First-principles data

monoclinic zirconia, Ta_Zr, charge 0, spin 1/2, about C1 symmetry, nucleus: O with 1 Ta at 2.15 Å and 3 Zr at 2.18 to 2.29 Å, 2.15 Å from the atom with the most spin; DD-PBE0 on HSE06 geometries; ¹⁷O Fermi contact term: 1.56 MHz; anisotropic ¹⁷O hyperfine coupling constant b (A∥ = a + 2b): -4.05 MHz; ¹⁷O C_Q: -1.18 MHz; Voronoi spin population of the atom: 0.042 electrons
a-InGaZnO (In:Ga:Zn = 5:1:6), O atom (bonded to 2 In and 1 Ga; to 3 In and 1 Ga without the defect; 2.38 Å from the defect) at interstitial H (charge +1; as a hydroxyl; nearest metals In at 2.5 Å, In at 2.6 Å, In at 2.7 Å, Ga at 2.7 Å and Zn at 3.0 Å); r²SCAN (remark: not checked against measurements; a learned potential made the glass; without the cell's charged background, about 0.2 eV higher per unit of positive charge; with the core hole its sign may differ); initial-state oxygen 1s core-electron binding energy minus its mean value in the film without defects: -0.40 eV; initial-state O 1s core-level binding energy shift relative to the same atom in the defect-free structure: 0.06 eV